CaP2O6 in C2/m / optPBE-vdW / harmonic mean of the directional hole effective masses 2.178 m₀
ordered BeZnSe0.5S1.5 in Cm / DFT-PBEsol / harmonic mean of the directional hole effective masses 0.404 m₀ / Voigt–Reuss–Hill shear modulus 45.14 GPa / VRH-averaged elastic modulus E 114.6 GPa / Γ-point frequency of the computational cell's topmost phonon branch 568.8 cm⁻¹ / alloy formation enthalpy from the Cm parent compounds BeZnSe2 and BeZnS2 5.062 meV atom⁻¹ / ν_VRH 0.270
Cs2GeCl4Br2 in I4/mmm / DFT-PBEsol (remark: doubtful) / harmonic mean of the directional hole effective masses 1.382 m₀
NaIBr6 in R-3 / DFT-r2SCAN (remark: doubtful) / harmonic mean of the directional hole effective masses 3.933 m₀
Na2InSbI3Br3 in P1 / TASK / harmonic mean of the directional hole effective masses 0.441 m₀
SrCu2O4 in I41/a / DFT (LDA) (remark: doubtful) / harmonic mean of the directional hole effective masses 6.303 m₀
CuGaCl4 in I-4 / HSEsol (remark: doubtful) / harmonic mean of the directional hole effective masses 3.427 m₀
ScCu3In2O6 in P-3m1 / DFT-PBEsol (remark: doubtful) / harmonic mean of the directional hole effective masses 4.236 m₀
ordered TeOI3.5Br0.5 in P1 / BEEF-vdW / harmonic mean of the directional hole effective masses 1.614 m₀
NaAlHfO4 in I-4 / TM / harmonic mean of the directional hole effective masses 3.561 m₀
CaInO2Br in C2/m / MN15-L (remark: doubtful) / harmonic mean of the directional hole effective masses 2.613 m₀
ordered Cs0.5Rb0.5Li2Sb in Pmm2 / DFT (LDA) (remark: doubtful) / harmonic mean of the directional hole effective masses 0.342 m₀
MgAg2SnS4 in P-42m / DFT (LDA) / harmonic mean of the directional hole effective masses 0.256 m₀
SrAgAsO4 in Cmcm / optB88-vdW / harmonic mean of the directional hole effective masses 1.508 m₀
Mg6S5Te in Cm / DFT-r2SCAN / harmonic mean of the directional hole effective masses 0.561 m₀
RbScZnCl6 in P312 / DFT-PBEsol (remark: doubtful) / harmonic mean of the directional hole effective masses 3.749 m₀
Sc2TiGeO7 in Cm / DFT-r2SCAN (remark: doubtful) / harmonic mean of the directional hole effective masses 4.557 m₀
In2MnZnF6 in Fm-3m / OFR2 (remark: doubtful) / harmonic mean of the directional hole effective masses 1.988 m₀
NaBeAs in P-6m2 / TASK / harmonic mean of the directional hole effective masses 0.360 m₀
Y3H3I2ClBr3 in Cm / r2SCAN+D3(BJ) / harmonic mean of the directional hole effective masses 1.516 m₀
MgZn4O5 in R-3m / optB86b-vdW+U (remark: doubtful) / harmonic mean of the directional hole effective masses 1.149 m₀
B1 sodium bromide, [110] axis strained uniaxially by -2% / DFT-r2SCAN / harmonic mean of the directional hole effective masses 1.067 m₀ / energy relative to the unstrained structure 1.010 meV atom⁻¹ / uniaxial stress σ (positive in tension) -0.683 GPa
FrTl2TaO4 in I-42m / MS1 / harmonic mean of the directional hole effective masses 0.837 m₀
Rb2Pb2STe2 in C2/m / DFT (LDA) / harmonic mean of the directional hole effective masses 0.534 m₀